PBEsol on rescaled r²SCAN geometries gives an unsupported (101) film with a thickness of 0.42 nm, made of IrSi in Pnma (6 atomic layers, both faces Ir-terminated and cut 0.21 Å above the next Si layer, 300 K, current along [010]) (remark: not checked against measurements; partly reconstructed from the ideal cut) a ballistic conductance normalised to width of 3.21 G₀/nm, an area-normalized ballistic conductance of 0.600 ×10¹⁵ S/m², a (G<sub>bal</sub>/A)/(G<sub>bal</sub>/A)_bulk of 0.865 and a σ/σ<sub>bulk</sub> (same constant τ) of 0.792.
r2SCAN meta-GGA predicts that an unsupported (110) film with a thickness of 0.41 nm, made of RuSi in Pm-3m (2 atomic layers, 300 K, current along [1-10]) (remark: not checked against measurements) has a ballistic conductance per unit width for a Fermi level shift of -0.2 eV of 5.71 G₀/nm, a ballistic conductance per unit width for a Fermi level shift of -0.1 eV of 5.49 G₀/nm, a ballistic conductance per unit width for a Fermi level shift of +0.1 eV of 5.31 G₀/nm and a ballistic conductance per unit width for a Fermi level shift of +0.2 eV of 5.27 G₀/nm.
r2SCAN meta-GGA gives an unsupported (112) film with a thickness of 0.44 nm, made of NbP in I4<sub>1</sub>md (4 atomic layers, unlike faces with the top one Nb-terminated, 300 K, current along [1-10]) (remark: not checked against measurements) a ballistic conductance per unit width for a Fermi level shift of -0.2 eV of 2.27 G₀/nm, a ballistic conductance per unit width for a Fermi level shift of -0.1 eV of 0.902 G₀/nm, a ballistic conductance per unit width for a Fermi level shift of +0.1 eV of 0.713 G₀/nm and a ballistic conductance per unit width for a Fermi level shift of +0.2 eV of 1.68 G₀/nm.
r²SCAN on rescaled PBEsol geometries gives a free-standing 1.2 nm thick (110) film of CoAl in Pm-3m (6 atomic layers, with 8.9 N atoms/nm² adsorbed in an ordered layer on the top face, 300 K, current along [1-10]) (remark: not checked against measurements) a ballistic conductance normalised to width of 4.23 G₀/nm, an area-normalized ballistic conductance of 0.274 ×10¹⁵ S/m², a (G<sub>bal</sub>/A)/(G<sub>bal</sub>/A)_bulk of 0.722, a σ/σ<sub>bulk</sub> (same constant τ) of 0.481 and a ballistic conductance relative to the clean film along the same crystal direction of 0.645.
PBEsol on rescaled r²SCAN geometries predicts that a free-standing 0.64 nm thick (100) film of TiN in Fm-3m (3 atomic layers, with 5.6 H atoms/nm² adsorbed in an ordered layer on the top face, 300 K, current along [001]) (remark: not checked against measurements) has a ballistic conductance per unit width for a Fermi level shift of -0.2 eV of 7.17 G₀/nm, a ballistic conductance per unit width for a Fermi level shift of -0.1 eV of 7.05 G₀/nm, a ballistic conductance per unit width for a Fermi level shift of +0.1 eV of 7.16 G₀/nm and a ballistic conductance per unit width for a Fermi level shift of +0.2 eV of 8.05 G₀/nm.
RPBE on rescaled PBEsol geometries gives an unsupported (100) film with a thickness of 0.69 nm, made of Co in Fm-3m (4 atomic layers, 300 K, current along [011]) (remark: not checked against measurements; a lower magnetic state may have been missed) a ballistic conductance normalised to width of 13.3 G₀/nm, an area-normalized ballistic conductance of 1.46 ×10¹⁵ S/m², a (G<sub>bal</sub>/A)/(G<sub>bal</sub>/A)_bulk of 0.914, a σ/σ<sub>bulk</sub> (same constant τ) of 0.971 and a majority-spin fraction of the ballistic conductance of 38 %.
r2SCAN meta-GGA predicts that an unsupported (111) film with a thickness of 0.48 nm, made of Nb in Im-3m (5 atomic layers, 300 K, current along [1-21]) (remark: not checked against measurements) has a ballistic conductance normalised to width of 3.96 G₀/nm, an area-normalized ballistic conductance of 0.640 ×10¹⁵ S/m², a (G<sub>bal</sub>/A)/(G<sub>bal</sub>/A)_bulk of 0.345 and a σ/σ<sub>bulk</sub> (same constant τ) of 0.202.
PBEsol on rescaled r²SCAN geometries gives an unsupported (110) film with a thickness of 1.05 nm, made of RuAl in Pm-3m (5 atomic layers, with 7.9 H atoms/nm² adsorbed in an ordered layer on the top face, 300 K, current along [001]) (remark: not checked against measurements; functionals differ widely on its moments) a ballistic conductance per unit width for a Fermi level shift of -0.2 eV of 14.8 G₀/nm, a ballistic conductance per unit width for a Fermi level shift of -0.1 eV of 14.8 G₀/nm, a ballistic conductance per unit width for a Fermi level shift of +0.1 eV of 13.5 G₀/nm and a ballistic conductance per unit width for a Fermi level shift of +0.2 eV of 14.1 G₀/nm.
PBEsol on rescaled r²SCAN geometries predicts that a free-standing 1.21 nm thick (110) film of NiAl in Pm-3m (6 atomic layers, with 8.6 N atoms/nm² adsorbed in an ordered layer on the top face, 300 K, current along [1-10]) (remark: not checked against measurements) has a ballistic conductance normalised to width of 8.32 G₀/nm, an area-normalized ballistic conductance of 0.531 ×10¹⁵ S/m², a (G<sub>bal</sub>/A)/(G<sub>bal</sub>/A)_bulk of 0.515, a σ/σ<sub>bulk</sub> (same constant τ) of 0.276 and a ballistic conductance relative to the clean film along the same crystal direction of 0.596.
PBEsol + non-self-consistent spin-orbit coupling on rescaled r²SCAN geometries gives an unsupported (111) film with a thickness of 1.12 nm, made of RhAl in Pm-3m (13 atomic layers, both faces Al-terminated, 300 K, current along [1-21]) (remark: not checked against measurements) a ballistic conductance per unit width for a Fermi level shift of -0.2 eV of 8.51 G₀/nm, a ballistic conductance per unit width for a Fermi level shift of -0.1 eV of 8.24 G₀/nm, a ballistic conductance per unit width for a Fermi level shift of +0.1 eV of 7.72 G₀/nm and a ballistic conductance per unit width for a Fermi level shift of +0.2 eV of 5.65 G₀/nm.
r2SCAN meta-GGA gives a free-standing 0.76 nm thick (100) film of Rh in Fm-3m (4 atomic layers, with 6.9 O atoms/nm² adsorbed in an ordered layer on the top face, 300 K, current along [001]) (remark: not checked against measurements) a ballistic conductance normalised to width of 14.2 G₀/nm, an area-normalized ballistic conductance of 1.45 ×10¹⁵ S/m², a (G<sub>bal</sub>/A)/(G<sub>bal</sub>/A)_bulk of 0.608 and a σ/σ<sub>bulk</sub> (same constant τ) of 0.347.
r2SCAN meta-GGA gives a free-standing 0.47 nm thick (111) film of Ag in Fm-3m (2 atomic layers, 300 K, current along [10-1]) (remark: not checked against measurements) a ballistic conductance normalised to width of 5.95 G₀/nm, an area-normalized ballistic conductance of 0.972 ×10¹⁵ S/m², a (G<sub>bal</sub>/A)/(G<sub>bal</sub>/A)_bulk of 1.07 and a σ/σ<sub>bulk</sub> (same constant τ) of 1.05.
PBEsol on rescaled r²SCAN geometries gives an unsupported (001) film with a thickness of 0.7 nm, made of Ni<sub>2</sub>Si in Pnma (12 atomic layers, both faces Ni-terminated and cut 0.64 Å above the next Si layer, 300 K, current along [010]) (remark: not checked against measurements) a ballistic conductance per unit width for a Fermi level shift of -0.2 eV of 5.91 G₀/nm, a ballistic conductance per unit width for a Fermi level shift of -0.1 eV of 5.68 G₀/nm, a ballistic conductance per unit width for a Fermi level shift of +0.1 eV of 6.24 G₀/nm and a ballistic conductance per unit width for a Fermi level shift of +0.2 eV of 7.27 G₀/nm.
r2SCAN meta-GGA gives an unsupported (10-10) film with a thickness of 0.47 nm, made of Ru in P6<sub>3</sub>/mmc (4 atomic layers, both faces Ru-terminated and cut 0.78 Å above the next layer, 300 K, current along [1-210]) (remark: not checked against measurements) a ballistic conductance per unit width for a Fermi level shift of -0.2 eV of 9.21 G₀/nm, a ballistic conductance per unit width for a Fermi level shift of -0.1 eV of 8.81 G₀/nm, a ballistic conductance per unit width for a Fermi level shift of +0.1 eV of 8.84 G₀/nm and a ballistic conductance per unit width for a Fermi level shift of +0.2 eV of 7.48 G₀/nm.
PBEsol + non-self-consistent spin-orbit coupling on rescaled r²SCAN geometries predicts that an unsupported (100) film with a thickness of 0.84 nm, made of PtSi in Pnma (12 atomic layers, both faces Si-terminated and cut 0.96 Å above the next Pt layer, 300 K, current along [010]) (remark: not checked against measurements) has a ballistic conductance per unit width for a Fermi level shift of -0.2 eV of 6.36 G₀/nm, a ballistic conductance per unit width for a Fermi level shift of -0.1 eV of 5.89 G₀/nm, a ballistic conductance per unit width for a Fermi level shift of +0.1 eV of 5.36 G₀/nm and a ballistic conductance per unit width for a Fermi level shift of +0.2 eV of 4.81 G₀/nm.
RPBE on rescaled r²SCAN geometries predicts that an unsupported (111) film with a thickness of 3.1 nm, made of Cu in Fm-3m (15 atomic layers, 300 K, current along [10-1]) (remark: not checked against measurements) has a ballistic conductance per unit width for a Fermi level shift of -0.2 eV of 44.6 G₀/nm, a ballistic conductance per unit width for a Fermi level shift of -0.1 eV of 45.1 G₀/nm, a ballistic conductance per unit width for a Fermi level shift of +0.1 eV of 45.8 G₀/nm and a ballistic conductance per unit width for a Fermi level shift of +0.2 eV of 46.0 G₀/nm.
PBEsol on rescaled r²SCAN geometries predicts that an unsupported (111) film with a thickness of 0.67 nm, made of Ir in Fm-3m (3 atomic layers, with 7.8 F atoms/nm² adsorbed in an ordered layer on the top face, 300 K, current along [10-1]) (remark: not checked against measurements) has a ballistic conductance per unit width for a Fermi level shift of -0.2 eV of 14.4 G₀/nm, a ballistic conductance per unit width for a Fermi level shift of -0.1 eV of 13.9 G₀/nm, a ballistic conductance per unit width for a Fermi level shift of +0.1 eV of 14.2 G₀/nm and a ballistic conductance per unit width for a Fermi level shift of +0.2 eV of 14.2 G₀/nm.
PBEsol + non-self-consistent spin-orbit coupling on rescaled r²SCAN geometries gives an unsupported (10-10) film with a thickness of 1.12 nm, made of MoP in P-6m2 (8 atomic layers, unlike faces with the top one P-terminated, with 9.7 H atoms/nm² adsorbed in an ordered layer on the top face, 300 K, current along [0001]) (remark: not checked against measurements) a ballistic conductance per unit width for a Fermi level shift of -0.2 eV of 9.44 G₀/nm, a ballistic conductance per unit width for a Fermi level shift of -0.1 eV of 7.76 G₀/nm, a ballistic conductance per unit width for a Fermi level shift of +0.1 eV of 7.10 G₀/nm and a ballistic conductance per unit width for a Fermi level shift of +0.2 eV of 7.87 G₀/nm.
r2SCAN meta-GGA gives an unsupported (110) film with a thickness of 1.06 nm, made of IrAl in Pm-3m (5 atomic layers, with 7.9 H atoms/nm² adsorbed in an ordered layer on the top face, 300 K, current along [1-10]) (remark: not checked against measurements) a ballistic conductance normalised to width of 5.71 G₀/nm, an area-normalized ballistic conductance of 0.418 ×10¹⁵ S/m², a (G<sub>bal</sub>/A)/(G<sub>bal</sub>/A)_bulk of 1.37, a σ/σ<sub>bulk</sub> (same constant τ) of 1.43 and a ballistic conductance relative to the clean film along the same crystal direction of 0.790.
PBEsol on rescaled r²SCAN geometries predicts that an unsupported (100) film with a thickness of 0.66 nm, made of CoSi in P2<sub>1</sub>3 (12 atomic layers, both faces Co/Si-terminated and cut 0.87 Å above the next Co/Si layer, 300 K, current along the less conductive in-plane <100> axis) (remark: not checked against measurements; functionals differ widely on its moments) has a ballistic conductance normalised to width of 3.41 G₀/nm, an area-normalized ballistic conductance of 0.402 ×10¹⁵ S/m², a (G<sub>bal</sub>/A)/(G<sub>bal</sub>/A)_bulk of 5.31, a σ/σ<sub>bulk</sub> (same constant τ) of 5.32 and a majority-spin fraction of the ballistic conductance of 55 %.
r2SCAN meta-GGA predicts that an unsupported (110) film with a thickness of 1.84 nm, made of CuAl<sub>2</sub> in I4/mcm (17 atomic layers, both faces Al-terminated and cut 1.35 Å above the next Al layer, with 4.9 F atoms/nm² adsorbed in an ordered layer on the top face, 300 K, current along [001]) (remark: not checked against measurements) has a ballistic conductance per unit width for a Fermi level shift of -0.2 eV of 15.6 G₀/nm, a ballistic conductance per unit width for a Fermi level shift of -0.1 eV of 15.4 G₀/nm, a ballistic conductance per unit width for a Fermi level shift of +0.1 eV of 15.0 G₀/nm and a ballistic conductance per unit width for a Fermi level shift of +0.2 eV of 15.4 G₀/nm.
RPBE on rescaled r²SCAN geometries predicts that an unsupported (001) film with a thickness of 1.07 nm, made of TiSi<sub>2</sub> in Fddd (with a the shortest axis and c the longest, 5 atomic layers, with 5.1 N atoms/nm² adsorbed in an ordered layer on the top face, 300 K, current along [100]) (remark: not checked against measurements) has a ballistic conductance per unit width for a Fermi level shift of -0.2 eV of 6.41 G₀/nm, a ballistic conductance per unit width for a Fermi level shift of -0.1 eV of 5.34 G₀/nm, a ballistic conductance per unit width for a Fermi level shift of +0.1 eV of 6.86 G₀/nm and a ballistic conductance per unit width for a Fermi level shift of +0.2 eV of 7.92 G₀/nm.
PBEsol on rescaled r²SCAN geometries gives an unsupported (0001) film with a thickness of 0.72 nm, made of TaN in P-6m2 (5 atomic layers, both faces Ta-terminated, 300 K, current along [1-100]) (remark: not checked against measurements; functionals differ widely on its moments) a ballistic conductance per unit width for a Fermi level shift of -0.2 eV of 9.62 G₀/nm, a ballistic conductance per unit width for a Fermi level shift of -0.1 eV of 9.25 G₀/nm, a ballistic conductance per unit width for a Fermi level shift of +0.1 eV of 7.04 G₀/nm and a ballistic conductance per unit width for a Fermi level shift of +0.2 eV of 5.87 G₀/nm.
PBEsol on rescaled r²SCAN geometries predicts that an unsupported (111) film with a thickness of 0.69 nm, made of Al in Fm-3m (3 atomic layers, with 7.3 O atoms/nm² adsorbed in an ordered layer on the top face, 300 K, current along [1-21]) (remark: not checked against measurements) has a ballistic conductance per unit width for a Fermi level shift of -0.2 eV of 6.85 G₀/nm, a ballistic conductance per unit width for a Fermi level shift of -0.1 eV of 6.82 G₀/nm, a ballistic conductance per unit width for a Fermi level shift of +0.1 eV of 5.64 G₀/nm and a ballistic conductance per unit width for a Fermi level shift of +0.2 eV of 5.12 G₀/nm.
RPBE on rescaled r²SCAN geometries predicts that an unsupported (110) film with a thickness of 1.81 nm, made of MoSi<sub>2</sub> in I4/mmm (8 atomic layers, with 5.6 F atoms/nm² adsorbed in an ordered layer on the top face, 300 K, current along [1-1-1]) (remark: not checked against measurements) has a ballistic conductance per unit width for a Fermi level shift of -0.2 eV of 8.31 G₀/nm, a ballistic conductance per unit width for a Fermi level shift of -0.1 eV of 7.12 G₀/nm, a ballistic conductance per unit width for a Fermi level shift of +0.1 eV of 5.23 G₀/nm and a ballistic conductance per unit width for a Fermi level shift of +0.2 eV of 5.43 G₀/nm.
RPBE on rescaled r²SCAN geometries predicts that an unsupported (110) film with a thickness of 0.75 nm, made of CoSi<sub>2</sub> in Fm-3m (4 atomic layers, with 5 O atoms/nm² adsorbed in an ordered layer on the top face, 300 K, current along [1-10]) (remark: not checked against measurements) has a ballistic conductance normalised to width of 6.00 G₀/nm, an area-normalized ballistic conductance of 0.611 ×10¹⁵ S/m², a (G<sub>bal</sub>/A)/(G<sub>bal</sub>/A)_bulk of 0.780, a σ/σ<sub>bulk</sub> (same constant τ) of 0.529 and a ballistic conductance relative to the clean film along the same crystal direction of 0.838.
RPBE on rescaled r²SCAN geometries gives an unsupported (110) film with a thickness of 1.34 nm, made of Mo in Im-3m (6 atomic layers, 300 K, current along [001]) (remark: not checked against measurements) a ballistic conductance per unit width for a Fermi level shift of -0.2 eV of 23.3 G₀/nm, a ballistic conductance per unit width for a Fermi level shift of -0.1 eV of 23.4 G₀/nm, a ballistic conductance per unit width for a Fermi level shift of +0.1 eV of 25.5 G₀/nm and a ballistic conductance per unit width for a Fermi level shift of +0.2 eV of 27.2 G₀/nm.
PBEsol on rescaled r²SCAN geometries predicts that an unsupported (0001) film with a thickness of 0.22 nm, made of Os in P6<sub>3</sub>/mmc (1 atomic layer, 300 K, current along [11-20]) (remark: not checked against measurements; the relaxation wasn't fully converged; functionals differ widely on its moments) has a ballistic conductance normalised to width of 11.2 G₀/nm, an area-normalized ballistic conductance of 4.02 ×10¹⁵ S/m², a (G<sub>bal</sub>/A)/(G<sub>bal</sub>/A)_bulk of 3.38, a σ/σ<sub>bulk</sub> (same constant τ) of 3.72 and a majority-spin fraction of the ballistic conductance of 45 %.
r2SCAN meta-GGA gives a free-standing 1.02 nm thick (100) film of Al3Sc in Pm-3m (5 atomic layers, both faces Al-terminated, with 6 F atoms/nm² adsorbed in an ordered layer on the top face, 300 K, current along [010]) (remark: not checked against measurements) a ballistic conductance normalised to width of 5.74 G₀/nm, an area-normalized ballistic conductance of 0.435 ×10¹⁵ S/m², a (G<sub>bal</sub>/A)/(G<sub>bal</sub>/A)_bulk of 0.749, a σ/σ<sub>bulk</sub> (same constant τ) of 0.484 and a ballistic conductance relative to the clean film along the same crystal direction of 0.814.
r2SCAN meta-GGA predicts that a free-standing 4.12 nm thick (0001) film of WC in P-6m2 (29 atomic layers, both faces W-terminated, 300 K, current along [11-20]) (remark: not checked against measurements) has a ballistic conductance normalised to width of 15.5 G₀/nm, an area-normalized ballistic conductance of 0.292 ×10¹⁵ S/m², a (G<sub>bal</sub>/A)/(G<sub>bal</sub>/A)_bulk of 1.10 and a σ/σ<sub>bulk</sub> (same constant τ) of 1.08.
RPBE on rescaled r²SCAN geometries predicts that an unsupported (111) film with a thickness of 0.46 nm, made of Mo<sub>3</sub>Si in Pm-3n (7 atomic layers, both faces Si-terminated, 300 K, current along [1-21]) (remark: not checked against measurements) has a ballistic conductance per unit width for a Fermi level shift of -0.2 eV of 1.23 G₀/nm, a ballistic conductance per unit width for a Fermi level shift of -0.1 eV of 1.85 G₀/nm, a ballistic conductance per unit width for a Fermi level shift of +0.1 eV of 2.58 G₀/nm and a ballistic conductance per unit width for a Fermi level shift of +0.2 eV of 1.84 G₀/nm.
RPBE on rescaled PBEsol geometries gives an unsupported (100) film with a thickness of 0.78 nm, made of Pt in Fm-3m (4 atomic layers, 300 K, current along [001]) (remark: not checked against measurements) a ballistic conductance normalised to width of 14.8 G₀/nm, an area-normalized ballistic conductance of 1.43 ×10¹⁵ S/m², a (G<sub>bal</sub>/A)/(G<sub>bal</sub>/A)_bulk of 0.697 and a σ/σ<sub>bulk</sub> (same constant τ) of 0.530.